Simulation summary

Crystal; System; Functional; Remark; Cl 2p3/2 binding energy (referenced to the vacuum level of the adsorbate-free surface, calibrated to one measured line) [eV]
monoclinic HfO2(-111) hydroxylated to 2.3 bridged and 2.3 terminal OH groups/nm²; "Cl atom (in Cl2OV; bonded to V) of the adsorbed product of the step O-H* + VOCl3 → O-VOCl2* + HCl, surface coverage 0.76 nm⁻²"; r²SCAN ΔSCF on r²SCAN+rVV10 geometries; "its lab check passed, but had no case like this; the product may have lower forms"; 203.49